Calculated properties

[DFT (r2SCAN)] Ta4Ni3IrPt4 [Pm], (010) surface, no spin: surface energy per unit area = 2.08 J/m^2
[DFT (r2SCAN)] AgGaAl2C [R-3m], (01-18)-oriented surface: surface energy per unit area = 0.95 J/m^2
[DFT (r2SCAN)] Zr9C6As4 [R-3m], (01-15)-oriented surface: surface energy per unit area = 1.56 J/m^2
[DFT (r2SCAN)] Ti4Re3Pd [P4/mmm], (100)-oriented surface: surface energy per unit area = 2.66 J/m^2
[DFT (r2SCAN)] HfPd7 [Fm-3m], (331) surface: surface energy per unit area = 1.80 J/m^2
[DFT (r2SCAN)] TiVN [I-4m2], (100)-oriented surface: surface energy per unit area = 1.92 J/m^2
[r²SCAN+rVV10] Sr3AlSb3 [Cmce], (100)-oriented surface: surface energy per unit area = 0.49 J/m^2
[DFT (r2SCAN)] Ag24TaO4(PO4)7 [I23], (110)-oriented surface (remark: may be polar): surface energy per unit area = 0.54 J/m^2
[DFT (r2SCAN)] Mg6Zn5In2Sb2O18F2 [I-4], (100)-oriented surface: surface energy per unit area = 1.50 J/m^2
[DFT (r2SCAN)] Sr7CuIr16O48 [P31m], (0001)-oriented surface (remark: may be polar): surface energy per unit area = 0.76 J/m^2
[DFT (r2SCAN)] ZnSiSb2 [I-42d], (101)-oriented surface (remark: may be polar): surface energy per unit area = 0.73 J/m^2
[DFT (r2SCAN)] BiP9 [P21], (010) surface: surface energy per unit area = 0.04 J/m^2
[r²SCAN+rVV10] CoTe3 [P-31m], (10-12)-oriented surface, spin-paired calculation: surface energy per unit area = 0.60 J/m^2
[DFT (r2SCAN)] Ba10V6O25 [P-6], (10-12)-oriented surface (remark: perhaps lowered by a distortion): surface energy per unit area = 0.62 J/m^2
[DFT (r2SCAN)] RbThS2 [R-3m], (10-11)-oriented surface: surface energy per unit area = 0.54 J/m^2
[DFT (r2SCAN)] ordered Hg0.5Zn0.5GeP2 [I-42m], (001)-oriented surface: surface energy per unit area = 0.69 J/m^2